compound, symmetry, system, theory, remark, result, observed
wurtzite GaN, P63mc, "complex formed by H at an interstitial site and Fe incorporated on the Ga sublattice (H_i–Fe_Ga), charge +1, spin 5/2, about C3v symmetry, nucleus: N with 4 Ga at 2.01 to 2.08 Å and 1 Fe at 2.21 Å, 2.21 Å from the atom with the most spin", PBEsol on HSE06 geometries, -, isotropic ¹⁴N hyperfine coupling a 6.35 MHz; axial ¹⁴N hyperfine coupling b (A∥ = a + 2b) 0.96 MHz; quadrupole coupling eQVzz/h of ¹⁴N 0.81 MHz; net spin on the atom (in its Voronoi cell) 0.160 electrons, -
MoSi2-type PdZr2, -, relaxed using the r2SCAN functional, LAK, -, "product ρλ of resistivity and mean free path (constant mean free path, along a) 12.2 ×10⁻¹⁶ Ω m²; product ρλ of resistivity and mean free path (constant mean free path, along c) 14.8 ×10⁻¹⁶ Ω m²; product ρλ of resistivity and mean free path (constant mean free path, from the conductivity's mean over directions) 13.0 ×10⁻¹⁶ Ω m²", -
Hg7K2, P-3m1, relaxed using the r2SCAN functional, r2SCAN+SOC + Boltzmann transport with a constant mean free path, the same calculation in r2SCAN missed its lab check, ordinary weak-field Hall coefficient at 295 K (negative if electron-like) (field along a) -2.13 ×10⁻¹⁰ m³/C; ordinary weak-field Hall coefficient at 295 K (negative if electron-like) (field along c) 2.95 ×10⁻¹⁰ m³/C; ordinary weak-field Hall coefficient at 295 K (negative if electron-like) (averaged over directions) -0.441 ×10⁻¹⁰ m³/C, -
"loss of one H atom from adsorbed CH3CH(CH3)O to the Cu(111) surface, leaving CH3C(CH3)O* and H*", -, -, optB88-vdW//rev-vdW-DF2, not checked against measurements, reaction energy (each species adsorbed separately) 0.60 eV, -
Br-terminated Si(001)-(2×1), -, "neutral C atom on Si's site, 2.36 nm² supercell", rev-vdW-DF2//r2SCAN+rVV10, r2SCAN+rVV10 missed its lab check, segregation energy from the ninth atomic layer to the sixth atomic layer (negative if favourable) -0.03 eV, -
InPdY, P-62m, -, DFT (r2SCAN), -, lattice constant a 7.692 Å; lattice constant c 3.824 Å, "a = 7.649, c = 3.819 Å (Fe2P type)"
ion-pair production in the gas phase (e + GeCl2 → GeCl⁺ + Cl⁻ + e), -, -, CCSD(T)//ωB97X-D3(BJ), not checked against measurements, thermochemical threshold energy at 0 K 7.87 eV, -
HfO4Zr, Pc, "Al incorporated on the Zr sublattice (AlZr), polar orthorhombic phase, alternating Hf/Zr (001) layers, charge state -1", DFT (r2SCAN), -, Bader charge of Hf (one atom 4.2 Å from the defect's centre) 2.65 e, -
hydroxyl-covered MgO(111) bearing 13.1 bridge-bonded OH per nm², -, "adsorbed product of the step OH* + MeSO3H → O3SMe* + H2O, 1.09 nm⁻² coverage", r2SCAN on r2SCAN+rVV10 geometries, the product may have lower forms, shift of the vacuum level by the adsorbate (relative to the adsorbate-free surface) 1.31 eV, -
reaction Ni(dmap)* → Ni(CH3N(CH3)CHCH(CH3)O)* + H* on Ni/Si-terminated NiSi(111), -, dmap: 1-dimethylamino-2-propoxide, rev-vdW-DF2, this method puts whole depositions too far uphill, reaction energy (each species adsorbed separately) 0.21 eV, -
"thermal RhSi ALD (first pulse: Rh(CH2CHCH2)(CO)2, second pulse: Si2H6, substrate: Si-terminated RhSi(011), prototype: MnP, axes: b < a < c)", -, "doses: 10 Pa for 2 s then 100 Pa for 10 s, with 5 s purges", a mean-field microkinetic model on r2SCAN+rVV10//rev-vdW-DF2 (worse than guessing on published processes), "this model missed its lab check; growth from the precursor alone may be false; the model has no sink for the precursor's carbon, so any that stays limits growth; no growth of RhSi, with solid SiC favoured; that may be false, as this functional puts deposition too far uphill", net Rh growth per cycle (100 °C) 0.00 atoms/nm²; net Si growth per cycle (100 °C) 0.00 atoms/nm², -
gas-phase dissociation SnCl2(NHMe2)⁺ → SnCl(NHMe2)⁺ + Cl, -, -, ωB97M-V//ωB97X-D3(BJ), not checked against measurements, dissociation energy at 0 K 1.69 eV, -
single Ni adatom on a pseudomorphic Ni monolayer on Ru(0001), -, -, r2SCAN+rVV10, this method missed its lab check on metal adatoms; it's partly embedded in the top layer; the program warned about an electronic state; the added element's arrangement is assumed, adsorption energy from the free atom (negative if bound) -3.821 eV, -
zincite (OZn), -, Si at an interstitial site (Si_i), hybrid DFT (HSE06), this charge state isn't settled, "distance from the Si atom to its nearest neighbour, O (charge +4) 1.64 Å", -
the reaction HiPr-amd* → iPr-amd* + H* on Al/Ni-terminated NiAl(110), -, "HiPr-amd: N,N'-diisopropylacetamidine, iPr-amd: N,N'-diisopropylacetamidinate", harmonic transition-state theory on rev-vdW-DF2, this method missed its lab check on barriers, "log10 of the forward rate constant in s⁻¹ (200 °C) 7.7; log10 of the forward rate constant in s⁻¹ (300 °C) 8.5; log10 of the forward rate constant in s⁻¹ (400 °C) 9.1; log10 of the backward rate constant in s⁻¹ (300 °C, per site at unit coverages) 6.0; log10 of the reaction probability per collision from the gas (300 °C) 0.0", -
LiNbO3-type LiO3Ta, -, S incorporated on the O sublattice (SO), r2SCAN with HSE06 band edges, -, zero phonon line (hole capture at charge +1) 2.87 eV; relaxation energy (hole capture at charge +1) 2.33 eV; mean phonon energy (hole capture at charge +1) 21 meV; lower bound on the Huang Rhys factor (hole capture at charge +1) 111.9; classical barrier to nonradiative capture (hole capture at charge +1) 0.03 eV, -
"O-vacancy defect with NH added, near the a-Al2O3/a-InGaZnO4 heterointerface", -, 0.6 Å into the a-Al2O3 from interface 1, DFT (r2SCAN), one site in one model; the glass itself may hold the carrier; the passivant doesn't stay bonded at the defect; the same calculation in HSE06 missed its lab check, transition level above valence band of amorphous InGaZnO4 (+1/0) 0.58 eV, -
the gas-phase dissociation ZnH(NiPr2)⁺ → Zn(NiPr2)⁺ + H, -, -, ωB97M-V//ωB97X-D3(BJ), not checked against measurements; a ground state's spin is unsure, dissociation energy at 0 K 3.30 eV, -
"hydroxylated rutile SnO2(110), with 4.7 terminal OH and 4.7 bridging OH per nm²", -, "reaction O-H* + Sn(NMe2)4 → O-Sn(NMe2)3* + HNMe2 (first ligand exchange), 1.29 nm² cell", rev-vdW-DF2//r2SCAN+rVV10, not checked against measurements; other bonds change too; sensitive to the slab's thickness, "reaction energy (from the separated reactants to the separated products) -0.96 eV; reaction energy (from the separated reactants to the adsorbed products, before desorption) -1.66 eV; desorption energy of the gaseous product 0.70 eV", -
CH3CCHCCH2 adsorbed on Al/Rh-terminated RhAl(110), -, -, RPBE//rev-vdW-DF2, the same calculation in rev-vdW-DF2 missed its lab check, formation energy (against CH4(g) and H2(g)) 6.84 eV, -
a-InGaZnO4 model prepared by cooling at 270 K/ps, -, "O atom (bonded to 2 In, 1 Ga and 1 Zn; 2.80 Å from the defect) at an O vacancy holding one H (charge -1; as H on metal; the missing O was bonded to 2 In and 2 Zn; nearest metals Zn at 1.9 Å, In at 2.0 Å, In at 2.5 Å, Zn at 2.8 Å and In at 3.5 Å)", DFT (r2SCAN), "not checked against measurements; a learned potential made the glass; metals trap two of the electrons, and in HSE06 such forms are almost never as stable as charge +1; includes a lasting rearrangement of the glass; without the cell's charged background, about 0.2 eV higher per unit of positive charge; with the core hole its sign may differ", initial-state O 1s binding-energy shift (relative to its element's mean in the defect-free film) -0.32 eV; initial-state O 1s binding-energy shift (relative to the same atom without the defect) -0.08 eV, -
CN4Si2, Aea2, "Mg at an interstitial site (Mg_i), atoms exchanged with reservoirs of the pure elements", hybrid DFT (HSE06), a lower state may be missing; not checked against measurements, formation energy with Fermi level in mid gap 1.01 eV; most stable charge with Fermi level in mid gap 2 e; formation energy with Fermi level at valence band top (charge +2) -4.80 eV; formation energy with Fermi level at valence band top (charge +1) -1.63 eV; formation energy with Fermi level at valence band top (charge 0) 1.69 eV, -
gas-phase reaction SiI3OCH(CH2N(CH3)2)(CH3) → SiI2OCH(CH2N(CH3)2)(CH3) + I, -, -, ωB97M-V//PBE0-D3(BJ), -, reaction enthalpy at 298 K 246.8 kJ/mol, -
InGaZnO4 (R3m) with Ta on 25% of the Zn sites (3.1×10²¹ cm⁻³), -, "crystal with Ga and Zn in separate layers, periodic array of neutral dopants, at the undoped r2SCAN lattice, a competing form, site symmetry 3m", DFT (r2SCAN), not checked against measurements, energy relative to the preferred form with site symmetry m 0.06 eV; mean nearest-neighbor distance of Ta 2.055 Å; shortest nearest-neighbor distance of Ta 1.993 Å; longest nearest-neighbor distance of Ta 2.227 Å; displacement of Ta from the lattice site 0.11 Å; magnetic moment per dopant 1.75 μB, -